Computed values

crystal; symmetry; case; theory; electron affinity [eV]
InBiS; -; substitutional selenium on the sulfur site in a sheet, 1 in 12; PBEsol+D3(BJ); 3.46
NaLiNb2Se4; P-3m1; (10-10) surface, 6.1 Å film; GGA-PBEsol; 4.34